Q: What does r²SCAN give for an O atom (bonded to 3 In; 3.49 Å from the defect) at an O vacancy holding two H (charge 0; as two H on metals; the missing O was bonded to 2 In and 1 Ga; nearest metals Ga at 1.8 Å, In at 2.3 Å, In at 2.4 Å, Ga at 3.2 Å and Ga at 3.4 Å) in amorphous InGaZnO4 of low density (5.24 g/cm³) (remark: such values missed their lab check; a learned potential made the glass)?
A: The oxygen-17 quadrupolar coupling C_Q is 5.70 MHz and the EFG tensor asymmetry is 0.41.